DFT results

According to a dielectric-dependent hybrid with spin–orbit coupling, PbTiO3/SrTi0.25Ge0.75O3 on SrTiO3(001) (remark: this method failed a lab check: barrier for electrons) has a CBM of SrTi0.25Ge0.75O3 relative to PbTiO3 of 0.680 eV.
At the HSE06 with spin–orbit coupling level, GaAs1−xSbx (x = 0.5625)/ZnxCd1−xSe (x = 0.375), (110) orientation, at the in-plane lattice constant of InP (remark: this method failed a lab check: barrier for electrons) shows a CBM of Zn0.375Cd0.625Se relative to GaAs0.4375Sb0.5625 of -0.381 eV.
At the HSE06 with spin–orbit coupling level, Zn0.75Cd0.25S0.75Te0.25/Hg0.5625Zn0.125Mg0.3125S0.875Se0.125, (001) orientation, at the in-plane lattice constant of GaAs shows a CBM of Hg0.5625Zn0.125Mg0.3125S0.875Se0.125 relative to Zn0.75Cd0.25S0.75Te0.25 of -0.958 eV, a VBM of Zn0.75Cd0.25S0.75Te0.25 relative to Hg0.5625Zn0.125Mg0.3125S0.875Se0.125 of 0.537 eV, a calculated band gap of Zn0.75Cd0.25S0.75Te0.25 of 1.965 eV and a calculated band gap of Hg0.5625Zn0.125Mg0.3125S0.875Se0.125 of 1.544 eV.
At the HSE06 with spin–orbit coupling level, Zn0.8125Cd0.1875S0.875Te0.125/Cd0.125Mg0.875S0.9375Se0.0625 on GaAs(001) shows a CBM of Cd0.125Mg0.875S0.9375Se0.0625 relative to Zn0.8125Cd0.1875S0.875Te0.125 of 0.400 eV, a VBM of Zn0.8125Cd0.1875S0.875Te0.125 relative to Cd0.125Mg0.875S0.9375Se0.0625 of 1.304 eV, a calculated band gap of Zn0.8125Cd0.1875S0.875Te0.125 of 2.250 eV and a calculated band gap of Cd0.125Mg0.875S0.9375Se0.0625 of 3.954 eV.